## cadmium thiogallate (CdGa2S4), at a temperature of 300 K
r2SCAN meta-GGA results
frequency below which heat is carried in 100 nm grains (50%): 49 cm-1
frequency below which heat is carried in 100 nm grains (90%): 95 cm-1

## Sr4CrTaO8 (Cmmm)
r2SCAN+U and HSE06 results
strongest infrared line: 387 cm-1
strongest infrared line's intensity: 2656 km/mol
total infrared intensity: 13101 km/mol
highest polar longitudinal frequency: 769 cm-1

## Zn5TeSe4 (R3m), negative charge carriers (e⁻)
r2SCAN with spin–orbit coupling results
remark: The undoped crystal's own electrons and holes change the coefficient by 10 μV/K or more up to 10¹⁸ per cm³ at 900 K, and the second set's often at heavier doping and lower temperature too. Those values hang on the gap, and on giving electrons and holes the same relaxation time. r2SCAN usually makes a gap too narrow. HSE06 gives these bands a gap of 1.17 eV
Seebeck coefficient at 900 K (doping 1e+18 per cm³): -364 μV/K
Seebeck coefficient at 900 K (doping 1e+19 per cm³): -192 μV/K
Seebeck coefficient at 900 K (doping 1e+20 per cm³): -66 μV/K

## BiAlTeO6 (P312)
r2SCAN meta-GGA results
mean phonon frequency (Bi): 93 cm-1
mean phonon frequency (Al): 414 cm-1
mean phonon frequency (Te): 262 cm-1
mean phonon frequency (O): 463 cm-1

## NiAs2O4 (P42/mbc), at a temperature of 600 K
r2SCAN+U results
lattice thermal conductivity: 3.3 W/(m K)
isotopically pure lattice thermal conductivity: 3.3 W/(m K)
lattice thermal conductivity in 100 nm grains: 2.6 W/(m K)
lattice thermal diffusivity: 1.2 mm²/s
isochoric heat capacity: 2.79 MJ/(m³ K)
heat capacity weighted anharmonic linewidth percent of frequency: 3.7

## PuSbTe (P4/nmm)
r2SCAN+rVV10 results
states at Fermi level with spin-orbit coupling: 0.15 per eV per atom

## YAsTe (Pnma), electrons
HSE06 with spin–orbit coupling results
Seebeck coefficient at 600 K (doping 1e+18 per cm³): -24 μV/K
Seebeck coefficient at 600 K (doping 1e+19 per cm³): -25 μV/K
Seebeck coefficient at 600 K (doping 1e+20 per cm³): -30 μV/K
Seebeck coefficient at 600 K (doping 1e+21 per cm³): -36 μV/K

## Ba2MgBiSb (Cmc21)
r2SCAN+rVV10 results
rms displacement along one axis at 0 K (Ba): 0.043 Å
rms displacement along one axis at 0 K (Mg): 0.064 Å
rms displacement along one axis at 0 K (Bi): 0.038 Å
rms displacement along one axis at 0 K (Sb): 0.041 Å

## BiAsSe (Pnma), at a temperature of 300 K
r2SCAN+rVV10 results
lattice thermal conductivity (a): 1.6 W/(m K)
lattice thermal conductivity (b): 4.6 W/(m K)
lattice thermal conductivity (c): 1.2 W/(m K)

## ZnAl2O4 spinel (Fd-3m)
r2SCAN meta-GGA results
electronic permittivity: 3.22
ionic permittivity: 5.38
refractive index: 1.80
birefringence: 0.000
reflectance below the gap: 0.081
electronic polarisability: 6.70 Å³ per formula unit
measured: refractive index = 1.798 (gahnite, single crystal, at 589 nm, nearly pure natural gemstone)

## NaGeSbO5 (C2/c)
r2SCAN meta-GGA results
highest phonon frequency: 896 cm-1
highest longitudinal phonon frequency at gamma: 889 cm-1
mean phonon frequency: 387 cm-1
Debye temperature of the mean phonon frequency: 742 K
widest phonon gap: 127 cm-1
zero point energy: 71.9 meV/atom

## Ba3SrBiO6 (R-3)
r2SCAN meta-GGA results
volume: 18.5 Å³ per atom

## LaZnGa6 (P4/mmm)
r2SCAN meta-GGA results
plasma energy (a): 7.1 eV
plasma energy (c): 3.2 eV

## BiBO3 (P21/c)
r2SCAN meta-GGA results
formation energy: -1.99 eV per atom

## Ba4TeSe3 (Pmmm)
r2SCAN with spin–orbit coupling results
undoped carriers of each sign (900 K): 4.8e+14 per cm³

## SrNi2P4 (Fddd)
r2SCAN meta-GGA results
zero point swelling: 0.67 % of volume
volume at 300 K: 16.89 Å³/atom
density at 300 K: 4.62 g/cm³
static bulk modulus: 110 GPa
bulk modulus at 0 K: 107 GPa
bulk modulus at 300 K: 104 GPa